First-principles data

- amorphous multicomponent oxide with In, Ga and Zn cations in a mole ratio of 1:1:4, O atom (bonded to 2 In and 2 Zn; 2.64 Å from the defect) at interstitial H (charge -1; as H on metal; nearest metals Zn at 1.6 Å, Zn at 1.7 Å, In at 2.9 Å, In at 2.9 Å and Zn at 3.0 Å): r2SCAN (remark: not checked against measurements; a learned potential made the glass; usually not the lowest form at this charge; without the cell's charged background, about 0.2 eV higher per unit of positive charge; with the core hole its sign may differ) initial-state ΔBE(O 1s) vs. the O mean in the defect-free film -0.04 eV, defect-induced initial-state shift in the O 1s binding energy of the same atom -0.09 eV
- BH₃/Ir(111) precovered with hfac at a density of 1.9 nm⁻², 1.61 nm² cell, hfac: hexafluoroacetylacetonate: optB88-vdW//rev-vdW-DF2 (remark: the same calculation in rev-vdW-DF2 missed its lab check on clean surfaces; the clean surface's cell may differ in width) weakening of adsorption relative to the clean surface (positive if weaker) 0.06 eV
- amorphous InGaO_x (In/Ga = 2/1), O atom (bonded to 1 In and 2 Ga; 2.76 Å from the defect) at an O vacancy holding one H (charge -1; as H on metal; the missing O was bonded to 1 In and 2 Ga; nearest metals In at 1.7 Å, Ga at 1.9 Å, Ga at 2.4 Å, In at 3.2 Å and Ga at 3.4 Å): r2SCAN (remark: not checked against measurements; a learned potential made the glass; it may ionize in a larger cell; metals trap two of the electrons, and in HSE06 such forms are almost never as stable as charge +1; without the cell's charged background, about 0.2 eV higher per unit of positive charge; with the core hole its sign may differ) initial-state ΔBE(O 1s) vs. the O mean in the defect-free film -0.17 eV, defect-induced initial-state shift in the O 1s binding energy of the same atom 0.34 eV
- the reaction SiH3N(CH3)2* → SiH2N(CH3)2* + H* on Si-terminated C54-TiSi2(111) precovered with 13.2 F per nm², 1.36 nm² cell: rev-vdW-DF2 (remark: this method missed its lab check on clean surfaces' barriers; the layer has a lower arrangement that the search missed; the barrier may be too high, as the path starts above the reactants' lowest state; the surface itself rearranges; counts from the reactant's rearranged layer; the top may be too high, as its layer is in a higher form than the reactant's; the search may have missed a lower arrangement of the layer; may include a further rebuilding of the surface; the layer is metastable; any barrier to entering the layer is left out) ETS − E(gas-phase reactant) -0.37 eV
- β-Si₃N₄(0001) slab terminated by 6.0 OH and 6.0 NH per square nanometer of surface, F atom (bonded to B; accepting an H bond from N; one of 2 alike) of intact adsorbed BF3, adsorbed at a surface density of 0.67 × 10¹⁴ per cm²: PBEsol ΔSCF on r²SCAN+rVV10 geometries (remark: its lab check passed, but had no case like this; the surface is metastable, as it has a lower form; a bond of the surface opens) F 1s core ionization energy (relative to the vacuum level of the surface with no adsorbate, calibrated using one experimental peak) 690.64 eV
- gaseous Hf(OMe)4(SMe2), name: (dimethyl sulfide)tetramethoxohafnium: binary-encounter-Bethe (BEB) theory on G0W0 levels//ωB97X-D3(BJ) (remark: not checked against measurements) total electron-impact ionization cross section Q_ion(10 eV) 0.187 Å², total electron-impact ionization cross section Q_ion(12 eV) 1.82 Å², total electron-impact ionization cross section Q_ion(15 eV) 4.98 Å², total electron-impact ionization cross section Q_ion(20 eV) 12.7 Å², total electron-impact ionization cross section Q_ion(30 eV) 23.7 Å², total electron-impact ionization cross section Q_ion(50 eV) 32.9 Å²
- gaseous Cu(acac)(py), name: (acetylacetonato)(pyridine)copper: PBE0-D3(BJ)//ωB97X-D3(BJ) (remark: not checked against measurements; the double hybrid and the other functionals disagree) vertical ionization potential 6.51 eV, first adiabatic ionization energy 6.11 eV
- initially bare Si(111), with adatoms and rest atoms (2×2), after adsorbing 5.2 Cl per nm², removal of one surface atom as SiCl4(g), 1.53 nm² cell: RPBE//r²SCAN+rVV10 (remark: not checked against measurements; a rebuilt layer, which a real surface needn't reach; an upper bound) ΔE_rem (minimum over sites found, any ligands supplied by the surface) 4.05 eV
- glassy Ga₂O₃, O atom (bonded to 3 Ga; 3.88 Å from the defect) at an O vacancy (charge +2; the missing O was bonded to 3 Ga; nearest metals Ga at 1.8 Å, Ga at 2.1 Å, Ga at 2.4 Å, Ga at 2.8 Å and Ga at 3.3 Å): r2SCAN (remark: such values missed their lab check; a learned potential made the glass; the structure isn't a minimum in HSE06; includes a lasting rearrangement of the glass) electric quadrupole coupling constant C_Q of the O-17 nucleus 5.04 MHz, EFG asymmetry parameter η 0.86
- bilayer of SnSSe (Se-Sn-S from the bottom) on GaSe sliding from AbbA BcA to AbbA CaB stacking, site letters run upward, cations lowercase and anions uppercase, layers constrained to equal in-plane lattice constants: LDA (remark: not checked against measurements) lattice const. 3.702 Å, change in electrostatic potential difference across the slab (vacuum above minus vacuum below) 79.1 mV, switchable P_2D (half the absolute change in vertical dipole per area) 0.350 pC/m, sliding barrier out of AbbA BcA stacking 18.74 meV per unit cell, sliding barrier per area (out of AbbA BcA stacking) 1.579 meV/Å², interlayer slip barrier from AbbA CaB stacking 12.52 meV per unit cell
- a free-standing (100) film of 7 cation layers cut from antipolar orthorhombic (Pbca) HfO2, indexed on a 10.0 × 5.2 × 5.0 Å cell, bare: r²SCAN+rVV10 (remark: not checked against measurements) ECoN in cation layer 7 (numbered from the side with the higher vacuum level) 5.4
- gallium monoarsenide, Fe at an interstitial site (Feᵢ), charge +1, spin 3/2, about C3v symmetry, nucleus: As with 4 Ga at 2.47 to 2.53 Å and 1 Fe at 2.78 Å, 2.78 Å from the atom with the most spin, mean of 3 alike: PBEsol on HSE06 geometries (remark: the isotropic part lacks core polarization; in a test radical the isotropic part was over 25% off the all-electron value) isotropic part of the ⁷⁵As hyperfine interaction 31.9 MHz, axial hyperfine interaction parameter b for ⁷⁵As (where A∥ = a + 2b) 2.25 MHz
- gallium mononitride, H at an interstitial site neighboring Fe replacing Ga (Hᵢ–Fe_Ga), minimum-energy configuration at every charge state: HSE06 (remark: not checked against measurements) lowest principal value of the force dipole tensor at defect charge q = +1, Fermi level at the top of the valence band (positive when it dilates the crystal) 7.4 eV, middle eigenvalue of the elastic dipole tensor, charge state +1, EF at the valence band maximum (positive for lattice expansion) 9.8 eV, elastic dipole tensor, max. principal value (q = +1, EF at VBM, > 0 for expansion) 9.8 eV
- amorphous Si₄₀O₇₀ cell representing SiOₓ at x = 1.75, reaction Si-Si + NH3 → Si-NH2 + H-Si of one molecule with one Si-Si bond, at one 2.37 Å bond picked for a low transition state, with the attacked Si bonded to 3 O and 1 Si, and the leaving Si to 3 O and 1 Si at angles of 107°, 110° and 112° to the bond, before the molecule comes: r²SCAN+rVV10 (remark: the glass is a bond-switching model) atoms-in-molecules (AIM) charge on the Si undergoing attack 2.45 e, atoms-in-molecules (AIM) net charge of the leaving silicon 2.54 e
- amorphous InGaO_x (In/Ga = 3/1), O atom (bonded to 2 In and 1 Ga; 3.16 Å from the defect) at interstitial H (charge -1; as H on metal; nearest metals In at 1.8 Å, In at 2.1 Å, In at 2.3 Å, In at 2.8 Å and In at 3.5 Å): LAK on r²SCAN geometries (remark: such values missed their lab check; a learned potential made the glass; usually not the lowest form at this charge) electric quadrupole coupling constant C_Q of the O-17 nucleus 5.42 MHz
- Si-O bond-breaking step in wet etching of SiO₂ (modeled by the Si(OSiH₃)F₂-OSiH₃ cluster) by liquid water, neat H₂O, associative path, 2 added explicit H₂O: PBE0-D3(BJ)/SMD//B3LYP-D4 (remark: this method missed its lab check) Gibbs free energy barrier at 25 °C (largest rise from the reactants or any preceding minimum) 58.1 kJ mol⁻¹, common logarithm of the transition-state theory (TST) rate per bond per second in pure water at 25 °C 2.6
- freestanding (001)-oriented ZrO₂ thin film 6 cation layers thick, cut from the ferroelectric orthorhombic Pca2_1 phase, polar c axis, 1×2 cell, 2 OH⁻ on the P+ face and 2 H⁺ on the P− face, 2 Nd_Zr + 1 V_O per 53 Å² cell, Nd in the outermost cation layer of the P+ face: r²SCAN on r²SCAN+rVV10 geometries (remark: not checked against measurements; includes a lasting rearrangement of the host; sensitive to the arrangement of H) doping-induced change in the vacuum level difference (positive polar surface minus negative polar surface) -0.29 eV
- a free-standing (010) film of 6 cation layers cut from polar orthorhombic (Pca21) HfO2, polar axis c, 2×1 cell, bare, doped with 1 Al for Hf and 1 interstitial H per 53 Å² cell, dopants in the second cation layer at the face with the higher vacuum level before doping: r²SCAN+rVV10 (remark: this method missed its lab check) segregation energy E_seg relative to the slab centre (negative = favourable) -0.871 eV per Al
- F⁻-induced Si–N bond scission in the SiCN model cluster Si(OH)₃-N(CH₃)SiH₃ in water, plus 3 explicit H2O, etchant conc. 1 M, proceeding associatively: r²SCAN-D4/SMD//B3LYP-D4 (remark: this method missed its lab check; ωB97M-V's Si-N barriers are far below those from measured etch rates) Gibbs free energy barrier at 25 °C (largest rise from the reactants or any preceding minimum) 48.4 kJ mol⁻¹, log10 of the Eyring rate constant per bond (s⁻¹) at 25 °C and 1 M etchant 4.3
- bare Re(0001), reaction CoCp(CO)2 → Co(C5H5)(CO)* + CO* (dissociative adsorption), 1.05 nm² cell: rev-vdW-DF2//r²SCAN+rVV10 (remark: not checked against measurements) reactant adsorption energy (negative if bound) -3.40 eV, ΔE_rxn from the separated reactants to the product -3.67 eV, energy change from the separated reactants to the product, at the best site located -3.77 eV
- H-terminated 4H-SiC(0001) (one H per surface Si atom), etch step (*C)3Si• + CCl4(g) → (*C)3SiCl + CCl3(g) (the dangling bond taking Cl from CCl4), 0.98 nm² slab model: r²SCAN+rVV10 (remark: on the hexagonally stacked one of this polytype's two terraces) change in supercell dipole along the outward surface normal, from the pre-reaction surface to the post-reaction surface free of gaseous products -0.08 e Å
- bimolecular gas-phase exchange GeCl₂(CH₃)₂ + Al(CH₃)₃ → GeCl(CH₃)₃ + Al(CH₃)₂Cl: PW6B95-D3(BJ)//ωB97X-D3(BJ) (remark: not checked against measurements) activation enthalpy at 298 K relative to the separated reactants on the singlet surface 48.6 kJ mol⁻¹
- amorphous SiO2 on β-Ga2O3(-201), Si atom (bonded to 3 O at 1.60 to 1.64 Å and 1 Si at 2.28 Å; 2.6 Å from the defect's centre; 2.5 Å into the amorphous SiO2 from the interface) at an O vacancy (charge 0; 1.3 Å into the amorphous SiO2 from the interface) in a stack: PBEsol ΔSCF on HSE06 geometries (remark: atoms' shifts narrowly missed their lab check; one small model of the interface; the frozen core made Si's shifts 12% too large in test molecules) Si 2p core-level shift (CLS) referenced to the same atom in the defect-free cell -2.16 eV, Si 2p binding-energy shift excluding final-state screening, vs. the same atom with no defect -1.79 eV, contribution of final-state screening to the silicon 2p XPS shift compared with the same atom without the defect -0.37 eV
- amorphous In-Ga oxide (In:Ga = 1:5), Ga atom (neighbours O at 1.84, 1.84 and 1.84 Å; H at 1.62 Å; nearest metal In at 2.98 Å; 1.59 Å from the defect) at an O vacancy holding one H (charge +1; as H on metal; the missing O was bonded to 1 In and 2 Ga; nearest metals Ga at 1.6 Å, In at 2.3 Å, Ga at 2.7 Å, Ga at 2.9 Å and Ga at 3.2 Å): r²SCAN ΔSCF (remark: not checked against measurements; a learned potential made the glass; includes a lasting rearrangement of the glass; without the cell's charged background, about 0.2 eV higher per unit of positive charge) Ga 2p core-level shift (CLS) from the mean Ga binding energy in the pristine film 0.34 eV
- a-Al₂O₃/a-SiO₂ stack, interstitial H (charge +1; 1.5 Å into the amorphous SiO2 from the interface; nearest its centre are H at 0.0 Å, O at 1.0 Å and O at 2.0 Å) in a stack: PBEsol on HSE06 geometries (remark: atoms' shifts narrowly missed their lab check; one small model of the interface; includes a wider rearrangement of the stack) change in initial-state O 1s binding energy caused by the defect at one atom 2.0 Å from its centre 0.72 eV, change in initial-state Al 2p binding energy caused by the defect at one atom 2.3 Å from its centre 0.29 eV, change in initial-state O 1s binding energy caused by the defect at one atom 2.7 Å from its centre 0.15 eV, change in initial-state O 1s binding energy caused by the defect at one atom 2.8 Å from its centre 0.02 eV
- Ta impurity at the Σ7 (321)[-111] symmetric tilt grain boundary of face-centered cubic Cu, one solute per 0.96 nm² of boundary area: RPBE (remark: only its sign in r2SCAN was checked against measurements) Rice-Wang strengthening energy per solute atom (positive = strengthening, negative = embrittling), solute left at its as-cleaved site 1.09 eV
- zero-bias MIM junction of FE Hf₀.₅Zr₀.₅O₂(001) (Pca2_1) with Mo(110) on both sides, 8 cation planes thick, ordered alloy, bcc Mo strained to fit the film, abrupt single-domain model, polarization counted from cubic fluorite, with W in place of all the outermost cations and 1 O added for each outermost cation at its top interface, polarized toward the top interface: TASK on r²SCAN+rVV10 geometries (remark: not checked against measurements) top-interface n-type SBH change from its stoichiometric value 0.18 eV
- gas-phase ion-pair formation e⁻ + SeMe(NHtBu) → Se(NHtBu)⁺ + CH3⁻ + e⁻: CCSD(T)//ωB97X-D3(BJ) (remark: not checked against measurements) 0 K thermochemical limit for the reaction 9.88 eV
- hafnon (hafnium(IV) silicate), F replacing O neighboring B replacing Si (F_O–B_Si), charge +1, spin 1/2, about Cs symmetry, nucleus: Si with 4 O at 1.62 to 1.63 Å, 3.2 Å from the atom with the most spin: HSE06 Voronoi spin population of the atom -0.001 electrons
- pristine Si₀.₅Ge₀.₅(100) with buckled dimers in a p(2×2) arrangement, surface Si atom (bonded to 2 Si and Ge, and to O of the adsorbate; 0.7 Å below the adsorbate-free surface's top heavy atom) beside intact adsorbed HCOOH, adsorbed at a surface density of 0.82 × 10¹⁴ per cm²: HSE06 ΔSCF on r²SCAN+rVV10 geometries (remark: one random arrangement of the alloy) Si 2p3/2 core ionization energy (relative to the vacuum level of the surface with no adsorbate, calibrated using one experimental peak) 105.14 eV, Si 2p3/2 core-level shift with respect to the substrate line 0.91 eV
- Si–Si bond-breaking reaction between HF and the silicon model molecule SiH₃-SiH₃ in H2O solution, no explicit water beyond the model, etchant concentration 1 mol·L⁻¹, direct mechanism, no adduct formed: LC-ωPBE-D3(BJ)/SMD//B3LYP-D4 (remark: this method missed its lab check) G(reactant complex) − G(separated reactants) at 25 °C 17.7 kJ mol⁻¹, Gibbs free energy of the TS relative to separated reactants, Si-F formation with Si-Si cleavage and H transfer, at 25 °C 189.6 kJ mol⁻¹, Gibbs energy ΔG of the post-reactive complex relative to the reactants at infinite separation (25 °C) -79.1 kJ mol⁻¹
- hexagonal boron nitride, Mg replacing B neighboring C replacing B (Mg_B–C_B), at the measured lattice, charge -1, spin 1/2, about C1 symmetry, nucleus: Mg with 4 N at 1.88 to 2.23 Å, part of the defect, 2.75 Å from the atom with the most spin: HSE06 (remark: this charge is never the stable one; the isotropic part lacks core polarization) ²⁵Mg isotropic hyperfine coupling constant -6.30 MHz, axial component b of the ²⁵Mg hyperfine tensor (A∥ = A_iso + 2b) -0.62 MHz